DFT results

r2SCAN ΔSCF gives the Ti–Mg complex (Ti_Al–Mg_Al) in wurtzite aluminum nitride (charge 0, atom: Ti with 4 N at 1.87 to 1.94 Å, part of the defect) (remark: such values missed their lab check, which had only other elements) a core-level Ti 2p binding-energy shift (relative to Ti on Al's site at charge +1) of -0.65 eV, an initial-state part of the Ti 2p shift (relative to Ti on Al's site at charge +1) of -0.68 eV and a final-state (screening) part of the Ti 2p shift (relative to Ti on Al's site at charge +1) of 0.03 eV.

LAK ΔSCF on r2SCAN geometries predicts that a Ti atom (bonded to 1 H at 1.76 Å and 6 N at 2.12 to 2.20 Å; bonded to the added H; 4.2 Å into the electrode from the electrode's outer plane against the amorphous HfO2) at interstitial H (3.2 Å into the electrode from the electrode's outer plane against the amorphous HfO2) in a stack of a-HfO2/a-SiO2 capacitor with TiN(001) top and bottom electrodes and an extra 1.7 O atoms per nm² (remark: atoms' shifts narrowly missed their lab check; one small model of the interface; the stack has a lower, rebuilt form) has a core-level Ti 2p binding-energy shift (relative to the same atom without the defect) of -0.03 eV.

PBEsol ΔSCF on r2SCAN geometries predicts that the Ti–N complex (Ti_Ga–N_O) in β-gallium oxide (space group C2/m, #12) (charge 0, on the O site with 3 Ga at 1.84 to 1.94 Å and the Ga site with 6 O at 1.94 to 2.07 Å, atom: Ti with 1 N at 1.80 Å and 5 O at 1.95 to 2.17 Å, part of the defect) (remark: such values missed their lab check, which had only other elements; less sure, as charge may have moved towards the hole) has a core-level Ti 2p binding-energy shift (relative to Ti on Ga's site at charge +1) of -1.35 eV.